{"compound": "amorphous In-Ga-Zn-O (In:Ga:Zn = 1:4:1)", "system": "Ga atom (bonded to 5 O; 3.35 Å from the defect) at an O vacancy (charge +2; the missing O was bonded to 1 In and 2 Ga; nearest metals Ga at 1.7 Å, Ga at 2.1 Å, In at 2.8 Å, Zn at 3.0 Å and Ga at 3.4 Å)", "method": "r²SCAN", "remark": "such values missed their lab check; a learned potential made the glass", "quadrupole coupling C_Q of ⁷¹Ga [MHz]": -9.3, "field-gradient asymmetry η": 0.48}
{"compound": "reduced-density amorphous InGaZnO₄ (ρ = 5.53 g cm⁻³)", "system": "Ga atom (bonded to 4 O; 3.32 Å from the defect) at an O vacancy (charge +2; the missing O was bonded to 1 In, 1 Ga and 1 Zn; nearest metals Ga at 2.0 Å, Zn at 2.1 Å, In at 2.3 Å, Ga at 2.6 Å and Ga at 3.3 Å)", "method": "HSE06 on r2SCAN geometries", "remark": "such values missed their lab check; a learned potential made the glass; includes a lasting rearrangement of the glass", "quadrupole coupling C_Q of ⁷¹Ga [MHz]": 27.0}
{"compound": "amorphous In-Ga-Zn-O (In:Ga:Zn = 5:1:3)", "system": "Ga atom (bonded to 4 O; 3.30 Å from the defect) at interstitial H (charge -1; as a hydroxyl; nearest metals Zn at 2.4 Å, In at 2.5 Å, In at 2.6 Å, In at 2.9 Å and In at 3.1 Å)", "method": "LAK on r2SCAN geometries", "remark": "such values missed their lab check; a learned potential made the glass; it may ionize in a larger cell; metals trap two of the electrons, and in HSE06 such forms are almost never as stable as charge +1; includes a lasting rearrangement of the glass; the sign means little, as η is near 1", "quadrupole coupling C_Q of ⁷¹Ga [MHz]": 15.5}
{"compound": "amorphous In-Ga-Zn-O (In:Ga:Zn = 2:2:1)", "system": "Ga atom (bonded to 5 O at 1.89 to 2.00 Å), quenched structure 4, no defects", "method": "LAK on r2SCAN geometries", "remark": "such values missed their lab check; a learned potential made the glass", "quadrupole coupling C_Q of ⁷¹Ga [MHz]": 21.8}